Simulation summary

With an independent-particle absorption spectrum (r²SCAN+U, shifted to HSE06's gap), we obtain for PdMnTeO$_{6}$ (P$\bar{3}$1c) (gap: HSE06, wavelength: 589, thickness: 200) a theoretical height of the onset of absorption above the band gap of 0.03 eV, a refractive index at 589 nm of 2.79 and a birefringence at 589 nm of 0.310. With an independent-particle absorption spectrum (r²SCAN, shifted to HSE06's gap), we obtain for TiGeO$_{4}$ (Cmmm) a theoretical height of the onset of absorption above the band gap of 0.70 eV, a birefringence at 589 nm of 0.175 and a refractive index at 589 nm of 2.26. Calculations on CdGeO$_{3}$ ilmenite with an independent-particle absorption spectrum (r²SCAN, shifted to HSE06's gap) yield a theoretical height of the onset of absorption above the band gap of 0.30 eV, a birefringence at 589 nm of 0.022 and a refractive index at 589 nm of 2.01. Calculations on Al8GeO14 (Pmc21) with an independent-particle absorption spectrum (r²SCAN, shifted to HSE06's gap) yield a theoretical height of the onset of absorption above the band gap of 1.36 eV, a birefringence at 589 nm of 0.002 and a refractive index at 589 nm of 1.63. Calculations on BeCd$_{4}$S$_{5}$ (I$\bar{4}$) (gap: HSE06, wavelength: 589, thickness: 30) with an independent-particle absorption spectrum (r²SCAN, shifted to HSE06's gap) yield a theoretical height of the onset of absorption above the band gap of 0.03 eV, a refractive index at 589 nm of 2.43 and a birefringence at 589 nm of 0.009. With an independent-particle absorption spectrum (r²SCAN+rVV10, shifted to HSE06's gap), we obtain for AlInS$_{3}$ (P6$_{1}$) a theoretical height of the onset of absorption above the band gap of 0.16 eV, a birefringence at 589 nm of 0.003 and a refractive index at 589 nm of 2.40. With an independent-particle absorption spectrum (r²SCAN+rVV10, shifted to HSE06's gap), we obtain for ordered InAs$_{0.5}$P$_{0.5}$ (P$\bar{4}$m2) a theoretical height of the onset of absorption above the band gap of 0.06 eV. Calculations on K$_{5}$AsS$_{4}$Br$_{2}$ (Amm2) with an independent-particle absorption spectrum (r²SCAN, shifted to HSE06's gap) yield a theoretical height of the onset of absorption above the band gap of 0.50 eV, a birefringence at 589 nm of 0.005 and a refractive index at 589 nm of 1.82. With an independent-particle absorption spectrum (r²SCAN, shifted to HSE06's gap), we obtain for Ga$_{2}$MgGeN$_{4}$ (I$\bar{4}$2m) (gap: HSE06, wavelength: 532, thickness: 500) a theoretical height of the onset of absorption above the band gap of 0.05 eV, a refractive index at 532 nm of 2.26 and a birefringence at 532 nm of 0.021. Calculations on RbPbIO6 (P6322) (gap: HSE06, wavelength: 589, thickness: 500) with an independent-particle absorption spectrum (r²SCAN, shifted to HSE06's gap) yield a theoretical height of the onset of absorption above the band gap of 0.85 eV, a refractive index at 589 nm of 1.84 and a birefringence at 589 nm of 0.117. Measurements on AlSb (F-43m) find a refractive index of 3.2 (cubic, at 5000 nm). With an independent-particle absorption spectrum (r²SCAN, shifted to HSE06's gap), we obtain for AlSb (F-43m) a theoretical height of the onset of absorption above the band gap of 0.52 eV, a birefringence at 589 nm of 0.000 and a refractive index at 589 nm of 3.71. With r²SCAN+U, we obtain for double perovskite WFeCa$_{2}$O$_{6}$ (gap: own, wavelength: 500, thickness: 500) a theoretical height of the onset of absorption above the band gap of 0.16 eV, a theoretical Kane energy of the transition across the least direct gap of 0.00 eV, a refractive index at 500 nm of 2.33 and a birefringence at 500 nm of 0.268. Calculations on NiAsO3 (P1) with r²SCAN+U yield a theoretical height of the onset of absorption above the band gap of 0.17 eV, a birefringence at 589 nm of 0.084 and a refractive index at 589 nm of 2.12. Calculations on orthorhombic Ca$_{2}$Ge (gap: own, wavelength: 589, thickness: 500) with an independent-particle absorption spectrum (r²SCAN, shifted to r²SCAN+rVV10's gap) yield a theoretical height of the onset of absorption above the band gap of 0.46 eV, a refractive index at 589 nm of 4.69 and a birefringence at 589 nm of 1.143. With an independent-particle absorption spectrum (r²SCAN+U, shifted to HSE06's gap), we obtain for monoclinic trirutile Ta$_{2}$CrO$_{6}$ (gap: HSE06, wavelength: 193, thickness: 500) a theoretical height of the onset of absorption above the band gap of 0.20 eV, a refractive index at 193 nm of 2.47 and a birefringence at 193 nm of 0.274. With an independent-particle absorption spectrum (r²SCAN+U, shifted to HSE06's gap), we obtain for NdCu3Fe4O12 (Im-3) (gap: HSE06, wavelength: 589, thickness: 30) (remark: 4f levels left out) a theoretical height of the onset of absorption above the band gap of 0.01 eV, a refractive index at 589 nm of 4.15 and a birefringence at 589 nm of 0.000. Calculations on NbCuK$_{2}$Se$_{4}$ (Fddd) (gap: HSE06, wavelength: 589, thickness: 500) with an independent-particle absorption spectrum (r²SCAN, shifted to HSE06's gap) yield a theoretical height of the onset of absorption above the band gap of 0.26 eV, a refractive index at 589 nm of 2.55 and a birefringence at 589 nm of 0.299. With an independent-particle absorption spectrum (r²SCAN+rVV10, shifted to HSE06's gap), we obtain for Al$_{4}$CdAs$_{4}$Se (R3m) a theoretical height of the onset of absorption above the band gap of 0.32 eV, a birefringence at 589 nm of 0.066 and a refractive index at 589 nm of 3.05. Calculations on Nb$_{6}$Mn$_{3}$O$_{11}$ (P$\bar{3}$m1) (gap: HSE06, wavelength: 589, thickness: 500) with an independent-particle absorption spectrum (r²SCAN+U, shifted to HSE06's gap) yield a theoretical height of the onset of absorption above the band gap of 0.39 eV, a refractive index at 589 nm of 3.11 and a birefringence at 589 nm of 0.167. Calculations on La2Sn2O7 (Fd-3m) (gap: HSE06, wavelength: 589, thickness: 500) with an independent-particle absorption spectrum (r²SCAN, shifted to HSE06's gap) yield a theoretical height of the onset of absorption above the band gap of 0.49 eV, a refractive index at 589 nm of 2.02 and a birefringence at 589 nm of 0.000. With an independent-particle absorption spectrum (r²SCAN, shifted to HSE06's gap), we obtain for ScAlN2 (Pna21) a theoretical height of the onset of absorption above the band gap of 0.20 eV, a birefringence at 589 nm of 0.040 and a refractive index at 589 nm of 2.30. Calculations on Zn3Ta2O8 (C2/c) (gap: G0W0, wavelength: 589, thickness: 500) with an independent-particle absorption spectrum (r²SCAN, shifted to G0W0's gap) yield a theoretical height of the onset of absorption above the band gap of 0.21 eV, a refractive index at 589 nm of 1.98 and a birefringence at 589 nm of 0.026. With an independent-particle absorption spectrum (r²SCAN, shifted to HSE06's gap), we obtain for wolframite-type ScTaO4 (P2/c) a theoretical height of the onset of absorption above the band gap of 0.06 eV, a birefringence at 589 nm of 0.087 and a refractive index at 589 nm of 2.13. Calculations on TaZn$_{2}$N$_{3}$ (Cmc2$_{1}$) (gap: HSE06, wavelength: 589, thickness: 500) with an independent-particle absorption spectrum (r²SCAN, shifted to HSE06's gap) yield a theoretical height of the onset of absorption above the band gap of 0.20 eV, a refractive index at 589 nm of 2.53 and a birefringence at 589 nm of 0.080. With an independent-particle absorption spectrum (r²SCAN, shifted to G0W0's gap), we obtain for Ba2Nb2O7 (P-1) (gap: G0W0, wavelength: 800, thickness: 500) a theoretical height of the onset of absorption above the band gap of 0.05 eV, a refractive index at 800 nm of 1.83 and a birefringence at 800 nm of 0.039. With r²SCAN, we obtain for La$_{5}$Si$_{3}$O$_{13}$ (P6$_{3}$/m) (gap: own, wavelength: 589, thickness: 500) a theoretical height of the onset of absorption above the band gap of 0.40 eV, a refractive index at 589 nm of 1.92 and a birefringence at 589 nm of 0.324. Calculations on Ga$_{2}$InSb$_{3}$ (Cc) with an independent-particle absorption spectrum (r²SCAN, shifted to HSE06's gap) yield a theoretical height of the onset of absorption above the band gap of 0.08 eV, a birefringence at 589 nm of 0.165 and a refractive index at 589 nm of 4.71. With an independent-particle absorption spectrum (r²SCAN+rVV10, shifted to HSE06's gap), we obtain for SnCdAg$_{2}$Te$_{3}$S (Cm) a theoretical height of the onset of absorption above the band gap of 0.05 eV, a birefringence at 589 nm of 0.772 and a refractive index at 589 nm of 3.14. With an independent-particle absorption spectrum (r²SCAN, shifted to HSE06's gap), we obtain for InYN$_{2}$ (Pna2$_{1}$) a theoretical height of the onset of absorption above the band gap of 0.21 eV, a birefringence at 589 nm of 0.039 and a refractive index at 589 nm of 2.53. Calculations on ordered MgGeAs$_{1.5}$P$_{0.5}$ (C2) (gap: own, wavelength: 800, thickness: 500) with r²SCAN yield a theoretical height of the onset of absorption above the band gap of 0.19 eV, a theoretical Kane energy of the transition across the least direct gap of 4.06 eV, a refractive index at 800 nm of 3.22 and a birefringence at 800 nm of 0.100. With an independent-particle absorption spectrum (r²SCAN, shifted to HSE06's gap), we obtain for TiBa$_{2}$OF$_{6}$ (Cc) (gap: own, wavelength: 589, thickness: 500) a theoretical height of the onset of absorption above the band gap of 0.09 eV, a refractive index at 589 nm of 1.65 and a birefringence at 589 nm of 0.147. With an independent-particle absorption spectrum (r²SCAN, shifted to HSE06's gap), we obtain for Bi$_{2}$Ge$_{3}$O$_{9}$ (P6$_{3}$/m) a theoretical height of the onset of absorption above the band gap of 0.68 eV, a birefringence at 589 nm of 0.029 and a refractive index at 589 nm of 1.91.